With LAK on r2SCAN geometries, we obtain for a Zn atom (bonded to 4 O; 2.47 Å from the defect) at interstitial H (charge +1; as a hydroxyl; nearest metals Zn at 2.3 Å, Zn at 2.5 Å, Zn at 2.5 Å, Zn at 2.6 Å and Ga at 2.8 Å) in a-In–Ga–Zn–O with cation ratio In:Ga:Zn = 2:1:3 (remark: such values missed their lab check; a learned potential made the glass) an electric quadrupole interaction constant C_Q(⁶⁷Zn) of -25.3 MHz.
With HSE06 on r2SCAN geometries, we obtain for a Zn atom (bonded to 4 O; 3.97 Å from the defect) at an O vacancy (charge +2; the missing O was bonded to 3 In and 1 Zn; nearest metals Zn at 2.1 Å, In at 2.4 Å, In at 2.5 Å, In at 3.0 Å and Zn at 3.7 Å) in amorphous In-Zn oxide (In:Zn = 2:1) (remark: such values missed their lab check; a learned potential made the glass; includes a lasting rearrangement of the glass) an electric quadrupole interaction constant C_Q(⁶⁷Zn) of 24.5 MHz.
With r2SCAN, we obtain for a Zn atom (bonded to 4 O; 3.95 Å from the defect) at an O vacancy with one H 2.9 Å away (charge -1; as H on metal; the missing O was bonded to 4 Zn; the metals nearest to the vacant site are Zn at 1.5 Å, Zn at 1.6 Å, Zn at 1.8 Å, Zn at 2.3 Å and Zn at 3.2 Å) in amorphous In-Zn mixed oxide with a molar In-to-Zn ratio of 1:2 (remark: such values missed their lab check; a learned potential made the glass; it may ionize in a larger cell; metals trap two of the electrons, and in HSE06 such forms are almost never as stable as charge +1) an electric quadrupole interaction constant C_Q(⁶⁷Zn) of -29.6 MHz and an asymmetry parameter η of the electric field gradient tensor of 0.86.
With r2SCAN, we obtain for a Zn atom (bonded to 4 O; 3.23 Å from the defect) at an O vacancy with one H 2.7 Å away (charge -1; as H on metal; the missing O was bonded to 2 In and 1 Zn; the metals nearest to the vacant site are Zn at 1.7 Å, In at 1.7 Å, In at 2.3 Å, Zn at 3.2 Å and In at 3.3 Å) in a-InGaZnO4 (low density, 5.53 g/cc) (remark: such values missed their lab check; a learned potential made the glass; metals trap two of the electrons, and in HSE06 such forms are almost never as stable as charge +1) an electric quadrupole interaction constant C_Q(⁶⁷Zn) of -14.6 MHz and an asymmetry parameter η of the electric field gradient tensor of 0.51.